formula & space group & case & method & result \\
\hline
CuZrF$_6$ & P$\bar{1}$, #2 & - & TASK & highest spin magnetic moment among all atomic sites 0.848 μB \\
Ga$_5$Bi$_2$AsSb$_2$ & I$\bar{4}$m2, #119 & - & r²SCAN & density ρ 6.256 g/cc; mean NN distance 2.634 Å; unit cell dimension a 4.333 Å; lattice constant c 30.68 Å; mean distance between the bismuth site and the 4 closest atoms 2.710 Å \\
AuIn$_8$ & I4/mmm, #139 & - & r²SCAN & mean density of states in a window of roughly ±0.2 eV centred on E$_F$ 0.421 states/eV per atom \\
elpasolite Cs$_2$NaScCl$_6$ & - & (001) biaxial strain, ε = +1% & rSCAN & mean atomic volume 29.1 Å^3/atom \\